DFT results

HfNb3CN3 (space group P3m1, #156) / SevenNet-l3i5 (machine-learned potential) / compression modulus 300 GPa
CdHgSeS (space group Cc, #9) / Stillinger-Weber (force field) / compression modulus 58 GPa
ZnAl2SnBi4 (space group I-42m, #121) / PET-OMAD-S (machine-learned potential) / compression modulus 39 GPa
Mg4ZnO5 (space group Immm) / DFT (PBEsol) / compression modulus 166 GPa
Rh2ZnAl (space group P4/mmm, #123) / PET-MAD-S 1.6 (machine-learned potential) / compression modulus 181 GPa
InGaSSe (space group Cm, #8) / MACE-MPA-0+D3(BJ) (machine-learned potential) / compression modulus 28 GPa
Mg5STe4 (space group R3m, #160) / PET-MAD-S 1.6 (machine-learned potential) / compression modulus 38 GPa
Ti2Co3NiAl6 (space group I4mm) / DFT (PBEsol) / compression modulus 156 GPa
BaAl4GeSi2 (space group P4/mmm, #123) / DFT (PBEsol) / compression modulus 55 GPa
MgYCu2 (space group Fm-3m, #225) / DFT (PBEsol) / compression modulus 78 GPa
TlNbO4 (space group P2/c, #13) / DFT (PBEsol) / compression modulus 143 GPa
AgInSnTe4 (space group I-4, #82) / PET-OMat-S (machine-learned potential) / compression modulus 21 GPa
Cd2AsP3 (space group C2, #5) / DFT (PBEsol) / compression modulus 51 GPa
SnSi (space group F-43m, #216) / AFQMC / compression modulus 73 GPa
Ta3MoSiP3 (space group Amm2, #38) / PET-OMAD-S (machine-learned potential) / compression modulus 197 GPa
AsSCl (space group P3m1, #156) / PET-MAD-S 1.6+D3(BJ) (machine-learned potential) / compression modulus 26 GPa
Ca6Ge2O (space group Fm-3m, #225) / DFT (PBEsol) / compression modulus 45 GPa
HgZn4Se3Te2 (space group Imm2) / Stillinger-Weber (force field) / compression modulus 67 GPa
Ti5In3 (space group Cmmm, #65) / DFT (PBEsol) / compression modulus 111 GPa
Mn5Ir (space group C2/m) / MACE-MPA-0 (machine-learned potential) (remark: not the ground state) / compression modulus 162 GPa
ScGaCO (space group R-3m, #166) / MACE-MPA-0 (machine-learned potential) / compression modulus 176 GPa
GeSi5C5Sn (space group P3m1, #156) / hybrid DFT (HSE06) / compression modulus 165 GPa
BaGa2Ge2 (space group I4/mmm, #139) / PET-OMat-S (machine-learned potential) / compression modulus 46 GPa
SnCd3S2Se2 (space group R3m, #160) / PET-MAD-S 1.6 (machine-learned potential) / compression modulus 66 GPa
N4IBr3Cl4 (space group P-1, #2) / PET-OMat-S+D3(BJ) (machine-learned potential) / compression modulus 6 GPa
CuInSn (space group R-3m) / PET-OMat-S (machine-learned potential) / compression modulus 56 GPa
HfTiMnRh (space group P4mm, #99) / hybrid DFT (HSE06) / compression modulus 194 GPa
VRuRhPt (space group Pmmm, #47) / PET-OMAD-S (machine-learned potential) / compression modulus 276 GPa
In2AlSbAs2 (space group P3m1, #156) / PET-MAD-S 1.6 (machine-learned potential) / compression modulus 55 GPa
KLiPtF6 (space group P312, #149) / DFT (PBEsol) / compression modulus 28 GPa
AuInSn (space group F-43m) / DFT (PBEsol) / compression modulus 75 GPa
Ga3AlN2Sb2 (space group Cm, #8) / PET-OMAD-S (machine-learned potential) / compression modulus 41 GPa